Calculated properties

| compound | symmetry | method | result |
|---|---|---|---|
| TaTe2 | #12 | r2SCAN+rVV10 | exfoliation energy 32.3 meV/Å² |
| TaTeI | R3m | DFT (r2SCAN) | exfoliation energy 8.3 meV/Å² |
| Mg(HF)2(BF4)2 | #14 | r2SCAN+rVV10 | exfoliation energy 15.0 meV/Å²; depth of a free layer's highest filled level below the vacuum's 10.64 eV; net moment of a free layer 0 μB per nm²; calculated excess of a free layer's least direct gap over its band gap 0.00 eV; calculated excess of a free layer's band gap over the crystal's 0.11 eV |
| CaI2 | #164 | vdW-DF3-opt2 | exfoliation energy 12.2 meV/Å²; depth of a free layer's highest filled level below the vacuum's 6.79 eV; net moment of a free layer 0 μB per nm²; calculated excess of a free layer's least direct gap over its band gap 0.64 eV; calculated excess of a free layer's band gap over the crystal's 0.42 eV |
| BaGeF4 | C2/m | r2SCAN+rVV10 | exfoliation energy 16.4 meV/Å² |
| Si4HBr | P2/m | optB86b-vdW | exfoliation energy 15.1 meV/Å² |
| VI2Br | #12 | r2SCAN+rVV10 | exfoliation energy 13.0 meV/Å²; depth of a free layer's highest filled level below the vacuum's 6.06 eV; net moment of a free layer 10.0 μB per nm²; calculated excess of a free layer's least direct gap over its band gap 0.05 eV; calculated excess of a free layer's band gap over the crystal's 0.24 eV |
| TlOH | P21 | rev-vdW-DF2 | exfoliation energy 14.1 meV/Å²; depth of a free layer's highest filled level below the vacuum's 5.48 eV; net moment of a free layer 0 μB per nm²; calculated excess of a free layer's least direct gap over its band gap 0.29 eV; calculated excess of a free layer's band gap over the crystal's 1.39 eV |
| Lu(OH)Cl2 | #12 | r2SCAN+D4 | exfoliation energy 7.0 meV/Å² |